DFT results

compound; symmetry; system; theory; remark; result
a-InGaZnO (In:Ga:Zn = 3:1:2); -; "O atom (bonded to 2 In and 1 Ga; 3.82 Å from the defect) at interstitial H (charge -1; as a hydroxyl; nearest metals Zn at 2.3 Å, Zn at 2.5 Å, In at 2.6 Å, In at 2.6 Å and In at 2.9 Å)"; LAK on r2SCAN geometries; "such values missed their lab check; a learned potential made the glass; it may ionize in a larger cell; metals trap two of the electrons, and in HSE06 such forms are almost never as stable as charge +1; the sign means little, as η is near 1"; ¹⁷O quadrupole coupling C_Q (eQV_zz/h) 4.82 MHz
Si(111) surface with each outermost Si atom capped by one H atom; -; "F atom (in C5H3F6O2; bonded to C; one of 6 alike) of reacted hexafluoroacetylacetone (enol) (turned into C5H3F6O2 (with H from the slab, on Si)), at a coverage of 0.87/nm²"; PBEsol ΔSCF on r2SCAN+rVV10 geometries; "not checked against measurements; other products may be lower"; F 1s binding energy minus that of F bonded to C in gaseous hexafluoroacetylacetone at 1.34 Å from its non-hydrogen neighbor -1.73 eV
bare (110) face of molybdenum; -; "Mo(C6H6)2 adsorbed on a full inhibitor layer of (dimethylamino)trimethylsilane (bound by SiMe3(NMe2) → SiC5H14N* + ½ H2; 2.0 per nm²), slab cell with a surface area of 1.54 nm²"; rev-vdW-DF2//r2SCAN+rVV10; "not checked against measurements; a structure isn't fully relaxed"; adsorption energy for molecular (undissociated) adsorption, negative if favourable -0.56 eV
Ge-Ge bond oxidation by aqueous H2O2 in wet etching of germanium (modeled as a GeH2(OH)-GeH3 cluster); -; stepwise oxidation mechanism, 3 additional explicit waters, etchant concentration 1 mol/L; PBE0-D3(BJ)/SMD//B3LYP-D4; this method missed its lab check; "free energy of the pre-reaction complex with respect to the isolated reactants at 25 °C 16.6 kJ/mol; ΔG(INT) vs. separated reactants (adduct, 25 °C) 90.7 kJ/mol; Gibbs energy at 25 °C of the 2nd TS (forming bond Ge–O, breaking bonds Ge–Ge and O–O) minus that of the separated reactants 137.7 kJ/mol; ΔG(separated reactants → product complex) at 25 °C -341.5 kJ/mol"
CsCl-type IrAl(110) roughened by 0.25 monolayer of its own atoms on random lattice sites; -; mean of 2 samples, 101 Å² surface cell; r2SCAN; "not checked against measurements; a wider cell would probably scatter more"; "share of surface-reflected electrons that conserve k∥ 0.72; proportion of electrons scattered into another band on reflection 0.15"
alpha-quartz SiO2; P3221; As on Si's site next to F on O's site, in its lowest form at each charge; HSE06; not checked against measurements; "algebraically smallest eigenvalue of Pij, the elastic dipole tensor, in the -2 charge state with EF at the valence-band edge (positive if the crystal expands) -2.8 eV; intermediate principal component of the defect elastic dipole in charge state -2, Fermi energy at the valence-band maximum, positive for a defect that expands the host 0.3 eV; most positive principal value of the elastic dipole tensor for charge state -2, Fermi level pinned at the VBM (positive for an expansive defect) 8.1 eV"
bcc Nb; -; -; RPBE + Boltzmann transport with electron-phonon scattering; "the same calculation in r2SCAN missed its lab check on Hall coefficients for a constant mean free path; the phonons aren't converged"; "ordinary Hall coefficient for ωcτ ≪ 1 at 295 K (RH < 0 for electrons) 0.877 ×10⁻¹⁰ m³/C; phonon-limited Hall mobility μH at 295 K 5.0 cm²/(V s)"
MoSi2; I4/mmm; S on Si's site; r2SCAN + defect scattering theory; "not checked against measurements; only the initial slope, as a whole at.% may add far less; may not be converged with the cell's size"; "Δρ0,avg/c in the dilute limit 58.3 μΩ cm per at.%; Δρ0,a/c in the dilute limit 58.4 μΩ cm per at.%; specific residual resistivity along the c axis (dilute limit) 57.9 μΩ cm per at.%"